{"compound": "CeEuAgTe3", "space_group": "#63", "method": "r2SCAN+rVV10", "magnetic moment [μB/atom]": 1.33}
{"compound": "Ti4Mn2Ga3C3", "space_group": "#15", "method": "r²SCAN", "magnetic moment [μB/atom]": 0.43}
{"compound": "ScZrCo2Al", "space_group": "#44", "method": "r²SCAN", "magnetic moment [μB/atom]": 0.00}
{"compound": "Na2Ag2UTe4", "space_group": "C2/m", "method": "r2SCAN+rVV10", "magnetic moment [μB/atom]": 0.00}
{"compound": "ordered Ti3Ga0.5Al0.5", "space_group": "#187", "method": "r²SCAN", "magnetic moment [μB/atom]": 0.00}
{"compound": "Rb3Zn2NiF9", "space_group": "#164", "method": "r2SCAN+U", "magnetic moment [μB/atom]": 0.00}
{"compound": "Co4Ni15Al", "space_group": "#123", "method": "r²SCAN", "magnetic moment [μB/atom]": 0.90}
{"compound": "CuCoF5", "space_group": "C2/c", "method": "r2SCAN+U", "magnetic moment [μB/atom]": 0.00}
{"compound": "Y14ScZr", "space_group": "#123", "method": "r²SCAN", "magnetic moment [μB/atom]": 0.00}
{"compound": "K2NbBr4F2", "space_group": "#12", "method": "r2SCAN+rVV10", "magnetic moment [μB/atom]": 0.00}
{"compound": "MnPa4O10", "space_group": "I4/m", "method": "r²SCAN", "magnetic moment [μB/atom]": 0.20}
{"compound": "K3NpPu2O9", "space_group": "#164", "method": "r²SCAN", "magnetic moment [μB/atom]": 0.00}